Calculated properties

Formula; Symmetry; System; Theory; Remark; Result
calcium gallium oxide Ca2Ga2O5; No. 46; Cd incorporated on the Ga sublattice (Cd_Ga) (4-fold site), dopant: Cd, 12.5%; r²SCAN; -; "unit cell dimension a 14.83 Å; lattice constant b 5.590 Å; lattice parameter c 5.348 Å; average distance from the dopant site to its 4 nearest neighbors 2.134 Å; ΔV/V (per-atom volumes) 1.976 %"
Nb8Mo intermetallic; No. 139; -; HSE06; -; DOS near E_F (about ±0.2 eV) 1.072 states/eV per atom
strontium zirconium oxide Sr2Zr3O8; No. 12; -; LDA; doubtful: it includes the strain energy of another functional's geometry; formation energy per atom -3.8 eV atom⁻¹
Ta3Mo4Cr intermetallic; No. 123; (110) surface plane, thickness t = 11.1 Å; HSE06; -; workfunction 4.7 eV
Zr2ZnIn intermetallic; No. 139; -; r²SCAN; -; formation energy per atom -0.3 eV atom⁻¹
chromium boride CrB2; No. 194; neutral B vacancy defect (Vac_B) (site 1 of 3), calculated in a cell of 48 atoms; r²SCAN; -; DOS near E_F (about ±0.4 eV) 0.392 states/eV per atom
(11-20) Ga4AlP3As2 surface; No. 160; thickness t = 5.9 Å; PBEsol; -; conduction band minimum below the vacuum level 5.0 eV
Zr4GeC2As; P-6m2; (11-20) surface, 8.4 Å film; PBEsol; -; surface energy σ 2.1 J/m²
NbAgIn2; P4/mmm; neutral Ag vacancy, 32-atom cell, from the pure elements; r²SCAN; -; E_form 0.7 eV
Cd4AsSe2I; I-42m; (100) surface, 15.6 Å film; HSE06; -; surface energy σ 0.4 J/m²
YRhBi2 intermetallic; No. 129; (100) surface plane, thickness t = 9.0 Å; r²SCAN; -; surface energy σ 0.7 J/m²
calcium ruthenium copper oxide Ca2RuCuO6; No. 146; -; PBEsol; -; formation energy per atom -1.8 eV atom⁻¹
NbW8; I4/mmm; -; HSE12; -; DOS near E_F (about ±0.2 eV) 0.289 states/eV per atom
(100) Sr2MnTeO6 surface; No. 87; thickness t = 11.2 Å; r2SCAN+rVV10; not the ground state; calculated bandgap 0.6 eV
TiSnSe2Te2; No. 10; -; LDA; -; DOS near E_F (about ±0.4 eV) 0.485 states/eV per atom
Rh3Pt5 intermetallic; No. 5; neutral Pt vacancy defect (Vac_Pt) (next to 6 Pt and 6 Rh), calculated in a cell of 32 atoms; AM05; -; DOS near E_F (about ±0.4 eV) 1.566 states/eV per atom
Pd12SnBiAs2; P2/m; -; r²SCAN; -; DOS near E_F (about ±0.4 eV) 0.524 states/eV per atom
Nb3CrFe8 intermetallic; No. 8; Co incorporated on the Fe sublattice (Co_Fe) (site 1 of 4), 1 out of 24; r²SCAN; doubtful; "DOS near E_F (about ±0.4 eV) 0.918 states/eV per atom; spin polarization P close to the Fermi level 9.06 %; net spin magnetisation per cell 16.11 μB; maximum spin magnetic moment on a single atom 3.145 μB"
lanthanum manganese gallium oxide La2MnGaO6; No. 148; -; r2SCAN+rVV10; doubtful: it includes the strain energy of another functional's geometry; enthalpy of mixing ΔH_mix from the R-3c end members LaGaO3 and LaMnO3 39.17 meV atom⁻¹
MnAl5; P6322; neutral Mn vacancy, 36-atom cell; LDA; -; "DOS near E_F (about ±0.4 eV) 0.417 states/eV per atom; net spin magnetisation per cell 0.000 μB; maximum spin magnetic moment on a single atom 0.000 μB"
K2P3; Fmmm; neutral P interstitial, 30-atom cell, P-rich; r²SCAN; -; E_form 1.3 eV
laitakarite (Bi4Se2S); -; neutral B in an interstitial position (B_i), 28-atom cell, μ_i = μ_i(pure element); SevenNet-0 (machine-learned potential); doubtful: it includes the strain energy of another functional's geometry; E_form 1.8 eV
YCuAs2; C2/m; Si substituting for As (4-fold site), 1 in 16; PBEsol; doubtful: the cells may differ in a second way, such as a distortion that only some of them made, so their differences needn't come from the stated change; DOS near E_F (about ±0.4 eV) 0.247 states/eV per atom
Ta4WSe10; -; Bi substituting for Ta (site 4 of 4) in a sheet, 1 in 8; r2SCAN+SOC; -; workfunction 5.5 eV
B2 PdAl; -; -; PBEsol; -; DOS near E_F (about ±0.4 eV) 0.338 states/eV per atom
(100) CaCo2Si2N surface; No. 139; thickness t = 5.5 Å; r²SCAN; -; surface energy σ 2.0 J/m²
cesium thallium manganese chloride Cs2TlMnCl6; No. 225; (110) surface plane, thickness t = 7.5 Å; PBEsol; -; maximum spin magnetic moment on a single atom 3.534 μB
Cs8SeCl5Br2; Imma; middle pair; r2SCAN+D3(BJ)-ATM; doubtful: it includes the strain energy of another functional's geometry; E_int of the pair (< 0 for attraction) 0.016 eV
Al6SO2Se6; No. 44; -; MACE-MPA-0 (machine-learned potential); -; formation energy per atom -1.3 eV atom⁻¹
HfTiNiSi3; Amm2; (010) surface, 7.4 Å film; PBEsol; -; workfunction 4.4 eV
cadmium tin zinc telluride CdSnZn2Te4; No. 82; In incorporated on the Cd sublattice (In_Cd), 1 out of 4; r²SCAN; doubtful; "net spin magnetisation per cell 0.500 μB; maximum spin magnetic moment on a single atom 0.127 μB"
FeCo2Ga intermetallic; No. 225; Al incorporated on the Fe sublattice (Al_Fe), 1 out of 8; r2SCAN+rVV10; -; "DOS near E_F (about ±0.4 eV) 0.484 states/eV per atom; spin polarization P close to the Fermi level -18.63 %; net spin magnetisation per cell 36.78 μB; maximum spin magnetic moment on a single atom 2.965 μB"